Calculations on an isolated Mo adatom at the A-type step (square microfacet) of Zn(0001) with r²SCAN+rVV10 (remark: this method missed its lab check on metal adatoms; probably depends on the cell's size; functionals disagree on its spin; one such structure, met by chance) yield an atomic adsorption energy with respect to the isolated atom, once incorporated into or reconstructing the surface of -4.384 eV.
Calculations on an Y adatom on bare InP(110) with r²SCAN+rVV10 (remark: this method missed its lab check on metal adatoms; a lower site may have been missed; one such structure, met by chance) yield an atomic adsorption energy with respect to the isolated atom, once incorporated into or reconstructing the surface of -4.998 eV.
With r²SCAN+rVV10, we obtain for a single Co adatom on Al(111) with Pd in a quarter of its top layer (remark: this method missed its lab check on metal adatoms; functionals disagree on its spin; the added element's arrangement is assumed; one such structure, met by chance) an atomic adsorption energy with respect to the isolated atom, once incorporated into or reconstructing the surface of -4.596 eV.